DFT results

PET-OMAD-S (machine-learned potential) predicts that PdSi (space group P213) has an aggregate compressional wave velocity V<sub>P</sub> of 5.197 km s⁻¹, a transverse sound velocity v<sub>t</sub> of the polycrystalline aggregate of 2.094 km s⁻¹ and a Debye temperature (elastic) of 293.5 K. rev-vdW-DF2 gives SnMgO<sub>3</sub> (space group R3m, no. 160) (-2% isotropic strain within the (0001) plane) a V/N of 14 Å3/atom. rev-vdW-DF2 predicts that SnCdO2 (space group Cm) (-1% biaxial strain in the (010) plane) has an a of 4.702 Å, a unit cell dimension b of 4.670 Å, a unit cell dimension c of 11.25 Å, a ρ of 7.085 g cm⁻³, a mean nearest-neighbour distance of 2.251 Å and a min. Sn–1NN distance of 2.165 Å. DFT (r2SCAN) gives ThTiB4 (space group Cmmm) (on the lattice of ThVB4) a mean nearest-neighbour distance of 2.045 Å and an average nearest-neighbor distance at the 11-coordinate Ti site of 2.407 Å.